crystal; space group; theory; remark; result
half-Heusler LuNiBi; #216; r2SCAN + spin-orbit coupling; The undoped crystal's own electrons and holes change the coefficient by 10 μV/K or more up to 10¹⁹ per cm³ at 300 K, up to 10²⁰ at 600 K and up to 10²⁰ at 900 K, and the second set's often at heavier doping and lower temperature too. Those values, of which some even have their sign reversed, hang on the gap, and on giving electrons and holes the same relaxation time. HSE06 gives these bands a gap of 0.09 eV; "intrinsic thermopower at 300 K 18 μV/K; intrinsic thermopower at 600 K -8 μV/K; intrinsic thermopower at 900 K -18 μV/K"
triclinic BaAg₂GeSeS₃; #1; r2SCAN+rVV10; -; "minimum germanium–sulfur bond distance d_min 2.22 Å; minimum germanium–selenium bond distance d_min 2.36 Å; minimum silver–sulfur bond distance d_min 2.47 Å; minimum barium–sulfur bond distance d_min 3.28 Å"